compound, space group, case, theory, remark, result
Ga4N2PAs, Cm, "(010) surface, 5.3 Å film", r²SCAN, -, specific surface energy 0.5 J/m2
orthorhombic Mn3Co4Ni5, Amm2, -, HSE, -, electronic DOS in a window of about ±0.4 eV centered on the Fermi energy 0.279 states/eV per atom; spin polarization near EF -25.13 %; maximum spin magnetic moment on a single atom 3.773 μ_B
hexagonal V2NAs, P6_3/mmc, "Nb dopant on a vanadium site (Nb(V)), 1 in 16", HSE, -, electronic DOS in a window of about ±0.4 eV centered on the Fermi energy 0.578 states/eV per atom
CrTiWN3, P3m1, "Ni substituting for Cr, 1 in 4", GGA-PBEsol, -, energy of substitution 2.1 eV
YNiP2, I-4m2, "(100) surface, 3.8 Å film", r²SCAN, -, calculated band gap 0.0 eV
monoclinic LaY5As3P3, Cm, -, WC, doubtful: it includes the strain energy of another functional's geometry, mixing enthalpy with respect to C2/m LaY5As6 and C2/m LaY5P6 4.679 meV per atom
orthorhombic Cd2GeAs4, Pnma, "vanadium dopant on a Cd site, 1 in 8", r2SCANh, -, total magnetization of the cell 3 μ_B; maximum spin magnetic moment on a single atom 2.574 μ_B
(100)-oriented tetragonal FrCdP surface, P4/nmm, 9.0 Å film, GGA-PBEsol, -, specific surface energy 0.4 J/m2